Simulation summary

At the r²SCAN+rVV10//rev-vdW-DF2 level, the reaction cyclo[C(CHCH2)CCCHCH]* → cyclo[C(CHCH)CCCHCH]* + H* on Si-terminated NiSi2(111) (remark: not checked against measurements) shows a reaction energy for separately adsorbed reactants and products of 0.19 eV.
At the r²SCAN+rVV10//rev-vdW-DF2 level, NH3* → NH2* + H* on Mo(110) precovered with 10.7 O/nm² (1.12 nm² surface supercell) (remark: not checked against measurements; the layer rearranges into a lower form than its reference; the layer has a lower arrangement that the search missed) shows a reaction energy for separately adsorbed reactants and products of -0.40 eV.
According to r²SCAN+rVV10//rev-vdW-DF2, the C2H4 + O → CH2CH + OH reaction with all species adsorbed on Ru(0001) (remark: not checked against measurements) has a reaction energy for separately adsorbed reactants and products of 0.46 eV.
According to optB88-vdW//r²SCAN+rVV10, the reaction [C5H7O2]* + MoO2Cl2 → Cl* + [C5H7O2]MoO2Cl* at a full inhibitor layer of acetylacetone (enol) (bound by Hacac + OH* → C5H7O2* + H2O; 3.0 per nm²) on hydroxylated monoclinic ZrO2(-111), with 4.5 bridging OH per nm² (1.33 nm² cell) (remark: not checked against measurements) has a reaction energy with the products still adsorbed, referenced to the separated reactants of -0.37 eV.
According to rev-vdW-DF2, SiHN(C(CH3)(NCH3))(CH3)* → Me-amd* + SiH* on the Si-terminated CoSi2(111) surface (Me-amd: N,N'-dimethylacetamidinate) (remark: not checked against measurements) has a reaction energy for separately adsorbed reactants and products of 0.02 eV.
At the rev-vdW-DF2 level, the surface reaction N(CH3)2* + NH3* ⟶ HN(CH3)2* + NH2* on the N/Ti-terminated TiN(100) slab (remark: not checked against measurements) shows a reaction energy for separately adsorbed reactants and products of 0.13 eV.
At the HSE06-D3(BJ)//r²SCAN+rVV10 with a CCSD(T) cluster correction level, the etch step (*Si)GeH(OH)2 → *Si(OH) + GeH(OH)(g) (GeH(OH) leaving) on Si(111), with one H on each top Si atom (1.15 nm² cell) (remark: r2SCAN+rVV10 missed its lab check on desorption) shows a reaction energy to separated products of 1.16 eV.
At the rev-vdW-DF2//r²SCAN+rVV10 level, the reaction N-H* + MoCl5 → N-MoCl4* + HCl at a full inhibitor layer of butylamine (bound by BuNH2 → C4H11N*; 1.7 per nm²), less one molecule per cell, on amorphous Si3N4 with 4.3 NH2 and 4.3 NH per nm² (1.16 nm² cell) (remark: not checked against measurements; its edge-sharing tetrahedra may be unusually reactive; one patch of a glass that a learned potential made; the separated products may be too high; the slab has a lower form) shows an energy of the separated products relative to the separated reactants of -0.73 eV.
According to RPBE//rev-vdW-DF2, the decomposition of surface-bound CH3CNH to surface-bound CH2CNH and hydrogen adatom on Rh(111) (remark: not checked against measurements) has a reaction energy for separately adsorbed reactants and products of 0.35 eV.
At the rev-vdW-DF2 level, splitting of chemisorbed SiCl4 into adsorbed SiCl3 and a chlorine adatom on Si-terminated TaSi2(10-12) (remark: not checked against measurements) shows a reaction energy for separately adsorbed reactants and products of -1.07 eV.
At the r²SCAN+rVV10//rev-vdW-DF2 level, SiH3F(ads) → SiH2F(ads) + H(ads) on NiSi(111) with mixed Ni/Si termination (remark: not checked against measurements) shows a reaction energy for separately adsorbed reactants and products of -1.38 eV.
According to RPBE//rev-vdW-DF2, the reaction Ru(C6H6)* → Ru(cyclo[CCHCHCHCHCH])* + H* on Al-terminated RuAl(100) (remark: this method puts whole depositions too far uphill) has a reaction energy for separately adsorbed reactants and products of 1.08 eV.
At the rev-vdW-DF2 level, CH2NC* → CH2* + CN* on the N-terminated ε-TaN(10-11) surface (remark: not checked against measurements) shows a reaction energy for separately adsorbed reactants and products of -0.87 eV.
At the rev-vdW-DF2 level, the elementary step CH3CHCHCH* → CH3CCHCH* + H* on the Si-terminated (011) surface of PtSi (axes b < a < c) (remark: not checked against measurements) shows a reaction energy for separately adsorbed reactants and products of 0.12 eV.
At the RPBE//rev-vdW-DF2 level, the reaction Si(CH3)2(N(C(CH3)(NCH(CH3)2))(CH(CH3)2))* → Si(CH3)(N(C(CH3)(NCH(CH3)2))(CH(CH3)2))* + CH3* on Cu(111) (remark: not checked against measurements) shows a reaction energy for separately adsorbed reactants and products of 0.82 eV.
According to HSE06-D3(BJ)//r²SCAN+rVV10, the reaction OH* + imidazole → N2C3H3* + H2O on methylated amorphous SiO2 as a model for SiOCH, with 2.8 Si–CH3 nm⁻² and 1.4 OH nm⁻² (1.45 nm² surface unit cell) (remark: not checked against measurements; one patch of a glass that a learned potential made; the slab may have a lower form) has a reaction energy with the products still adsorbed, referenced to the separated reactants of -0.16 eV, an energy of the separated products relative to the separated reactants of 0.35 eV and an E_des of the gaseous product of 0.51 eV.